* orthorhombic Na₂MnInF₇ [Ima2, No. 46]: PBE+U net spin moment 0.00 μ_B/atom
* rhombohedral MnBi₂Te₄ [R3̄m, No. 166]: LDA (remark: not the ground state) net spin moment 0.71 μ_B/atom
* FeNiB2 [Amm2], +2.4% biaxial strain in the (001) plane, other dimensions held: PBE net spin moment 0.31 μ_B/atom
* cubic TaCo₂ [Fd3̄m, No. 227], +1% biaxial strain in the (111) plane, other dimensions held: r2SCAN net spin moment 1.01 μ_B/atom